Simulation summary

compound	symmetry	system	functional	work function [eV]
Ni3AuSi6 (0001)	R-3m	Si-terminated, with Ni beneath	r2SCAN	4.57
YScCu2As4 (102)	P4mm	terminated by a half layer of As, with ScCu beneath	r2SCAN	4.20
Mn3SbTe3 (11-20)	P6_3/m	terminated by Mn (out of MnTe), with Te (out of MnTe), Te (out of MnTe), Te, Mn (out of MnTe) and Mn beneath	r²SCAN+rVV10	5.07
Ni3InN	Pm-3m	(100) surface, ending in Ni2N over NiIn	r2SCAN	4.93
Hg2GeSiAs4 (101)	I-4	Hg-terminated, with As and Ge beneath	r²SCAN+rVV10	4.92
NiAs-type CrTe (10-10)	-	Te-terminated, with 2 Cr beneath	r2SCAN	4.70
La3Mg2Au3Sn	Amm2	(010) surface, ending in Mg over LaAuSn	r2SCAN	3.43
Fe14CoGe	Cmmm	(001) surface, ending in 4 Fe over 4 Fe and 4 Fe	r2SCAN	4.87
beta1-Cu3Al (100)	Fm-3m	terminated by a half layer of Cu, with CuAl beneath	r2SCAN	4.55
Th2Au (110)	I4/mcm	Th-terminated, with 2 Au beneath	r2SCAN	3.19
ScRu2	P63/mmc	(10-11) surface, ending in Ru over ScRu	r2SCAN	3.64
CuV2S4 (110)	Fd-3m	CuVS2-terminated, with S beneath	r2SCAN	5.53
Ba3Ga3Si (011)	Imm2	Ba-terminated, with Ga and Si beneath	r2SCAN	2.42
CaPd3P (100)	Aea2	P-terminated, with 2 Pd beneath	r2SCAN	5.28
NdNi2Si2 (001)	I4/mmm	Si-terminated, with 2 Ni beneath	r2SCAN	4.77
Ge2Te2S (010)	Cmc2_1	Te-terminated, with Ge beneath	r²SCAN+rVV10	4.62